{"formula": "MoW2Mn6Si3", "sg": "C2/m", "xc": "r²SCAN", "density of states within about 0.4 eV of the Fermi energy [states/eV per atom]": 0.454, "Hill-averaged shear modulus G_H [GPa]": 156.2, "modulus of elasticity (Hill average) [GPa]": 396.6, "ΔH_mix relative to WMn2Si (P4/mmm) and MoMn2Si (P4/mmm) [meV atom⁻¹]": 0.340, "isotropic Poisson ratio (VRH)": 0.270, "v_L (polycrystal) [km s⁻¹]": 6.969}
{"formula": "Ag1 Cu3 Sr4 Zn2", "sg": "Cm", "xc": "DFT-LDA", "density of states within about 0.4 eV of the Fermi energy [states/eV per atom]": 0.562, "ΔH_mix relative to Sr2Cu2Zn (Immm) and Sr2Ag2Zn (Immm) [meV atom⁻¹]": 5.531}
{"formula": "delafossite PdCoO2", "sg": "R-3m", "case": "Si_O, 1/14 substitution", "xc": "GGA-PBEsol", "density of states within about 0.4 eV of the Fermi energy [states/eV per atom]": 0.492, "spin polarisation near the Fermi level [%]": 2.48, "total magnetic moment per cell [Bohr magnetons]": 1.697, "largest local spin magnetic moment μ_spin [Bohr magnetons]": 0.419}
{"formula": "Al5 Ni4 Ru1", "sg": "P4/mmm", "case": "Cd_Al (site 3 of 3), 1/20 substitution", "xc": "vdW-DF2", "density of states within about 0.4 eV of the Fermi energy [states/eV per atom]": 0.490}